Calculations on TaNi2Si2 (space group #139) (P = 10 GPa) with WC yield a frequency of the lowest Γ-point optical mode (negative values denote imaginary frequencies) of 155.2 cm-1.
Calculations on Sr2Bi2S7 (space group #74) with r2SCAN yield a frequency of the lowest Γ-point optical mode (negative values denote imaginary frequencies) of -277.4 cm-1.
Calculations on Ga5P2As3 (space group I-4m2) with r2SCAN (remark: doubtful) yield a frequency of the lowest Γ-point optical mode (negative values denote imaginary frequencies) of 67.05 cm-1.
Calculations on YCo2P2 (space group #139) with HSE06 yield a frequency of the lowest Γ-point optical mode (negative values denote imaginary frequencies) of 172.3 cm-1.
With r2SCAN, we obtain for Hf4Au4InGa3 (space group P-43m) (at 1 GPa) a frequency of the lowest Γ-point optical mode (negative values denote imaginary frequencies) of 83.29 cm-1.
Calculations on Ba3Al2MoO9 (space group #164) with HSE06 yield a frequency of the lowest Γ-point optical mode (negative values denote imaginary frequencies) of 43.85 cm-1.
With PET-OMat-S (machine-learned potential), we obtain for HfMo5Ga2 (space group #115) (cell parameters taken from HfCr5Ga2) a frequency of the lowest Γ-point optical mode (negative values denote imaginary frequencies) of 148.2 cm-1.
With rVV10, we obtain for Y2S2BrI (space group #25) a frequency of the lowest Γ-point optical mode (negative values denote imaginary frequencies) of 42.66 cm-1.
Calculations on ScSbSe3 (space group #11) with PET-OMAD-S (machine-learned potential) yield a frequency of the lowest Γ-point optical mode (negative values denote imaginary frequencies) of 44.31 cm-1.
With PBEsol, we obtain for Ta3Ga (space group #59) a frequency of the lowest Γ-point optical mode (negative values denote imaginary frequencies) of -77.12 cm-1.
Calculations on CaBi2SnO6 (space group #146) ([11-20] axis strained uniaxially by +0.5%) with PBEsol yield a frequency of the lowest Γ-point optical mode (negative values denote imaginary frequencies) of 74.35 cm-1, a mean electronic dielectric constant ε∞ of 5.654 and a n_avg (long-wavelength limit, mean over directions) of 2.378.
With r2SCAN, we obtain for TaCo2 (space group #65) a frequency of the lowest Γ-point optical mode (negative values denote imaginary frequencies) of 99.60 cm-1.